Computed values

Calculations on a largely disordered HfOs/a-HfO₂ stack with DFT (r2SCAN) (remark: a learned potential made the glass) yield a Φm,vac (separated metal slab) of 3.772 eV and a work of separation W_sep without relaxation of 4.784 J/m2.
Calculations on Nb3Pt on amorphous Al2O3 with DFT (r2SCAN) (remark: a learned potential made the glass) yield a Φm,vac (separated metal slab) of 3.868 eV and a work of separation W_sep without relaxation of 2.732 J/m2.
Calculations on crystalline W3Cr on amorphous HfO2 with 7 O/nm² between them with DFT (r2SCAN) (remark: a learned potential made the glass) yield a Φm,vac (separated metal slab) of 5.588 eV and a work of separation W_sep without relaxation of 2.577 J/m2.
Calculations on a crystalline TaVC₂/a-HfO₂ stack, with 2 O/nm² at the interface with DFT (r2SCAN) (remark: a learned potential made the glass) yield a Φm,vac (separated metal slab) of 5.178 eV and a work of separation W_sep without relaxation of 2.835 J/m2.
With DFT (r2SCAN), we obtain for a crystalline Mo₃Ta/a-HfO₂ stack, with 2 O/nm² at the interface (remark: a learned potential made the glass) a Φm,vac (separated metal slab) of 4.825 eV and a work of separation W_sep without relaxation of 2.827 J/m2.
Calculations on a crystalline Mo₃Ta/a-Al₂O₃ stack, with 4.5 O/nm² at the interface with DFT (r2SCAN) (remark: a learned potential made the glass) yield a Φm,vac (separated metal slab) of 4.993 eV and a work of separation W_sep without relaxation of 2.058 J/m2.
Calculations on a crystalline Ti/a-Al₂O₃ stack, with 7 O/nm² at the interface with DFT (r2SCAN) (remark: a learned potential made the glass) yield a Φm,vac (separated metal slab) of 3.975 eV and a work of separation W_sep without relaxation of 2.690 J/m2.
Calculations on W3Au on amorphous HfO2 with DFT (r2SCAN) (remark: a learned potential made the glass) yield a Φm,vac (separated metal slab) of 4.465 eV and a work of separation W_sep without relaxation of 1.822 J/m2.
Calculations on a Ta₃Co/a-HfO₂ stack with DFT (r2SCAN) (remark: a learned potential made the glass) yield a Φm,vac (separated metal slab) of 3.999 eV and a work of separation W_sep without relaxation of 3.315 J/m2.
Calculations on Co3Mn on amorphous ZrO2 with DFT (r2SCAN) (remark: a learned potential made the glass) yield a Φm,vac (separated metal slab) of 4.202 eV and a work of separation W_sep without relaxation of 2.153 J/m2.
Calculations on crystalline VC on amorphous Al2O3 with DFT (r2SCAN) (remark: a learned potential made the glass) yield a Φm,vac (separated metal slab) of 4.307 eV and a work of separation W_sep without relaxation of 0.900 J/m2.
Calculations on an IrV/a-Al₂O₃ stack with DFT (r2SCAN) (remark: a learned potential made the glass) yield a Φm,vac (separated metal slab) of 4.197 eV and a work of separation W_sep without relaxation of 2.494 J/m2.
With DFT (r2SCAN), we obtain for a crystalline MoTc/a-HfO₂ stack (remark: a learned potential made the glass) a Φm,vac (separated metal slab) of 3.981 eV and a work of separation W_sep without relaxation of 2.238 J/m2.
Calculations on a Zr₃Y/a-Al₂O₃ stack with DFT (r2SCAN) (remark: a learned potential made the glass) yield a Φm,vac (separated metal slab) of 2.889 eV and a work of separation W_sep without relaxation of 4.145 J/m2.
Calculations on an Ag/a-HfSiO₄ stack with DFT (r2SCAN) (remark: a learned potential made the glass) yield a Φm,vac (separated metal slab) of 4.001 eV and a work of separation W_sep without relaxation of 0.303 J/m2.